DFT results

When a neutral Bi vacancy in MgAu2Bi (P4/mmm) (32-atom cell) is calculated with DFT-HSE06, the density of states within about 0.4 eV of the Fermi energy is 0.298 states/eV per atom. We ran rVV10 on a neutral interstitial B atom in Sn2Te3 (R-3m, rhombohedral) (35-atom supercell) and found that its density of states within about 0.4 eV of the Fermi energy is 0.560 states/eV per atom. We ran rVV10 on a neutral vacancy on the Te sublattice (site 2 of 2) in Pt3SeS3Te2 (P3m1, trigonal) (36-atom supercell) and found that its density of states within about 0.4 eV of the Fermi energy is 0.369 states/eV per atom. When Ga incorporated on the In sublattice in InNiRhZr (F-43m, cubic) (1 out of 8) is calculated with DFT-PBEsol, the density of states within about 0.4 eV of the Fermi energy is 0.780 states/eV per atom. We ran DFT-r2SCAN on Li incorporated on the Pt sublattice (next to 10 Pt and 2 V) in Pt8V (I4/mmm, tetragonal) (1 out of 24) and found that its density of states within about 0.4 eV of the Fermi energy is 0.852 states/eV per atom. We ran DFT-r2SCAN on the neutral N self-interstitial in ZnTiSc2N (P4/mmm, tetragonal) (30-atom supercell) and found that its density of states within about 0.4 eV of the Fermi energy is 0.464 states/eV per atom. When Mo incorporated on the W sublattice (site 2 of 2) in W3Ta2C5 (Cm, monoclinic) (1 out of 9) is calculated with r2SCAN+SOC, the density of states within about 0.4 eV of the Fermi energy is 0.478 states/eV per atom. We ran TPSS on La2Sb (P4/nmm, tetragonal) and found that its density of states within about 0.4 eV of the Fermi energy is 1.177 states/eV per atom. We ran DFT-r2SCAN on CuV5Si2 (P-4m2, tetragonal) (remark: doubtful: the average over energy may be far from the value at the Fermi level itself, and can even change the other way) and found that its density of states within about 0.4 eV of the Fermi energy is 0.798 states/eV per atom. We ran DFT-HSE06 on a neutral interstitial C atom in W5Ti3 (C2/m, monoclinic) (24-atom supercell) and found that its density of states within about 0.4 eV of the Fermi energy is 0.615 states/eV per atom. We ran TM on a neutral Mg antisite on the Ga site (3-fold site) in Ga9La3Mg2 (C2/m, monoclinic) (28-atom supercell) and found that its density of states within about 0.4 eV of the Fermi energy is 0.390 states/eV per atom. When In6Rh7PtSc2 (Pm, monoclinic) is calculated with DFT-HSE06 (remark: doubtful: the cells may differ in a second way, such as a distortion that only some of them made, so their differences needn't come from the stated change), the density of states within about 0.4 eV of the Fermi energy is 0.246 states/eV per atom. We ran DFT-r2SCAN on Zn incorporated on the Ni sublattice in NiZr2LaN4 (Cmcm, orthorhombic) (1 out of 4) and found that its density of states within about 0.4 eV of the Fermi energy is 0.318 states/eV per atom. We ran DFT-HSE06 on a neutral Pd antisite on the Hf site in AlNiPdHf (P63mc, hexagonal) (32-atom supercell) and found that its density of states within about 0.4 eV of the Fermi energy is 0.435 states/eV per atom. When a neutral vacancy on the Zr sublattice (site 1 of 3) in RuZr5 (P4/mmm, tetragonal) (24-atom supercell) is calculated with r2SCAN+SOC (remark: doubtful: the average over energy may be far from the value at the Fermi level itself, and can even change the other way), the density of states within about 0.4 eV of the Fermi energy is 1.068 states/eV per atom. When Al9CuNiPt4 (P1, triclinic) is calculated with DFT-PBEsol, the density of states within about 0.4 eV of the Fermi energy is 0.467 states/eV per atom. We ran r2SCAN+D3(BJ) on A15 V3Au (Pm-3n) and found that its density of states within about 0.4 eV of the Fermi energy is 1.316 states/eV per atom. We ran DFT-r2SCAN on Ti2PtSi2 (P4/mbm) and found that its density of states within about 0.4 eV of the Fermi energy is 0.565 states/eV per atom, its Hill shear modulus is 104.5 GPa, its Hill Young's modulus EH is 263.0 GPa, its elastic stiffness c11 is 343.2 GPa, its elastic stiffness c12 is 127.5 GPa and its elastic stiffness c13 is 125.2 GPa. When Al7GaSr2 (P-4m2, tetragonal) is calculated with BEEF-vdW, the density of states within about 0.4 eV of the Fermi energy is 0.263 states/eV per atom. When Al incorporated on the Ge sublattice (6-fold site) in Mg4Ca3Ge4 (C2/m, monoclinic) (1 out of 12) is calculated with DFT-r2SCAN, the density of states within about 0.4 eV of the Fermi energy is 0.182 states/eV per atom. We ran DFT-HSE06 on Bi5GaBa2 (I4mm, tetragonal) and found that its density of states within about 0.4 eV of the Fermi energy is 0.448 states/eV per atom. When a neutral vacancy on the S sublattice (site 2 of 4) in VMoW2S8 (Imm2, orthorhombic) (24-atom supercell) is calculated with r2SCAN+D3(BJ), the density of states within about 0.4 eV of the Fermi energy is 0.207 states/eV per atom. When Li2Sc2TiRu3O12 (P1) is calculated with DFT-PBEsol, the density of states within about 0.4 eV of the Fermi energy is 0.499 states/eV per atom, the spin polarisation of the electronic states near the Fermi level is -19.13 % and the largest on-site spin moment is 1.133 μB. When a neutral vacancy on the Nb sublattice (site 1 of 2) in MoNb2TaS8 (Pmm2, orthorhombic) (24-atom supercell) is calculated with r2SCAN+D3(BJ), the density of states within about 0.4 eV of the Fermi energy is 0.475 states/eV per atom.